Simulation summary

At the PBE+D3(BJ) level, a neutral Mg-site vacancy (3-fold site) in orthorhombic BiMg2Li2As in Pmm2, orthorhombic (36-atom cell) shows a density of states within about 0.4 eV of the Fermi energy of 0.183 states/eV per atom.
At the PET-OMat-S (machine-learned potential) level, monoclinic GaIn3Sb4 in Pm, monoclinic shows a bulk modulus B of 37 GPa.
According to DFT-PBEsol, triclinic LaYSiGeO7 in P1, triclinic has a ΔEf of -2.95 eV per atom.
At the DFT-PBEsol level, Pt (platinum) shows a bulk modulus B of 288 GPa. As measured, it has a bulk modulus of 278.3 GPa (fcc).
According to DFT-r2SCAN, TaNbV4N6 in Amm2 has an average nearest-neighbor distance around V (CN = 6) of 2.101 angstrom.
At the MACE-MPA-0 (machine-learned potential) level, the (0001) face of dhcp cobalt (9.9 Å film) shows a surface energy of 2.24 J/m^2. As measured, Co (phase not stated) has a mean surface energy of 2.282 J/m² (high temperature, printed temperature unit doubtful).
According to DFT-PBE, C49 TiSi2 in Cmcm (under +1.5% of biaxial strain in the (010) plane) has a density of states within about 0.4 eV of the Fermi energy of 0.307 states/eV per atom.
According to RPBE, the (010) face of orthorhombic MoWGeSi3 in Amm2, orthorhombic (4.6 Å film) (remark: doubtful: it includes the strain energy of another functional's geometry) has a surface energy of 1.86 J/m^2.
At the GLLB-SC level, a two-dimensional crystal of PtSnSe4 shows a CBM effective mass of 0.48 m_e.
According to PBE+D3(BJ), a N atom occupying a S lattice site (site 1 of 2) in trigonal SnSSe in P3m1, trigonal (1 in 8) has a substitution energy E_sub of 2.99 eV.
According to B3LYP, triclinic In10SbP3As6 in P1, triclinic has a theoretical band gap of 1.04 eV.
At the DFT-PBEsol level, a Si atom occupying an Al lattice site in cubic Al2NiRu in Fm-3m, cubic (1 in 16) shows a density of states within about 0.4 eV of the Fermi energy of 0.398 states/eV per atom.
According to DFT-PBE, cubic In4Sb3As in P-43m, cubic (remark: doubtful) has a polycrystalline shear modulus in the Voigt-Reuss-Hill approximation of 16.40 GPa, an isotropic Young's modulus in the Voigt–Reuss–Hill (VRH) scheme of 43.12 GPa, a single-crystal elastic constant C11 of 54.26 GPa, a single-crystal elastic constant C12 of 31.05 GPa, a single-crystal elastic constant C44 of 20.68 GPa and a Poisson's ratio (Voigt–Reuss–Hill average) of 0.315.
At the PET-OMAD-S (machine-learned potential) level, GaSb (gallium antimonide) shows a volume of 28.5 Å³/atom.
At the PBE+D3(BJ) level, tetragonal SnF4 (tin(IV) fluoride) in I4/mmm, tetragonal shows a total (electronic + ionic) dielectric constant of 8.5.
According to DFT-PBE, orthorhombic PtHfSi2 in Pmc2_1, orthorhombic has a length of lattice vector a of 3.167 angstrom, a b lattice parameter of 6.837 angstrom, a lattice constant c of 6.161 angstrom, a ρ_calc of 10.70 g/cm^3, a mean nearest-neighbor separation of 2.569 angstrom and a minimum atomic pair distance r_min of 2.495 angstrom.
According to DFT (LDA), a (100)-oriented film of TiTaSi2 (about 10 Å thick (on the ordered crystal's own axes), with W for the outermost Ti) has a vacuum work function of 4.55 eV.
According to vdW-DF-cx, the (110) face of B1 tantalum carbide (9.5 Å film) has a vacuum work function of 3.95 eV. When TaC (Fm-3m) is measured, the work function is 3.8 eV.
At the LAK level, monoclinic SnHfO4 in P2_1/m, monoclinic (remark: doubtful: it includes the strain energy of another functional's geometry) shows a ΔEf of -2.88 eV per atom.
At the DFT-r2SCAN level, a neutral Si-site vacancy (site 2 of 2) in monoclinic Si3GeO8 in C2, monoclinic (48-atom cell, from the pure elements) (remark: doubtful: it includes the strain energy of another functional's geometry) shows a formation energy E_f of 17.16 eV.
According to GFN1-xTB (tight binding), monoclinic Al4GaIn3P6As2 in Cm, monoclinic has a polycrystalline shear modulus in the Voigt-Reuss-Hill approximation of 27.39 GPa, an isotropic Young's modulus in the Voigt–Reuss–Hill (VRH) scheme of 72.48 GPa, a Γ-point frequency of the computational cell's topmost phonon branch of 396.6 cm⁻¹, a Poisson's ratio (Voigt–Reuss–Hill average) of 0.323, a HV (empirical estimate) of 4.135 GPa and a polycrystalline longitudinal sound velocity of 5.225 km/s.
At the DFT-PBEsol level, Sn2ZnO3 in C2/m shows a ΔEf of -1.29 eV per atom.
According to PBE+D3(BJ), monoclinic SnCl4 (tin tetrachloride) in P2/c, monoclinic has a ΔEf of -1.02 eV per atom.
According to DFT-PBEsol, the (001) face of tetragonal ZrTiO4 (zirconium titanate) in I4_1/a, tetragonal (10.4 Å film) has an ionization potential (IP) of 7.39 eV.